Compound	System	Method	Remark	s-orbital spin population in the atom's PAW sphere [electrons]	p-orbital spin population in the atom's PAW sphere [electrons]
a-InGaZnO₄ model prepared by cooling at 270 K/ps	O atom (neighbours Ga at 1.83 Å (which has 3 O), In at 2.17 Å (6 O), In at 2.21 Å (5 O), In at 2.21 Å (6 O); 2.88 Å from the defect) at an O vacancy (charge +1; the missing O was bonded to 1 In, 1 Ga and 1 Zn; nearest metals Zn at 1.7 Å, Ga at 2.1 Å, In at 2.5 Å, Ga at 3.2 Å and Ga at 3.5 Å)	r2SCAN meta-GGA	a learned potential made the glass; this form is never the stable one in HSE06	0.006	0.060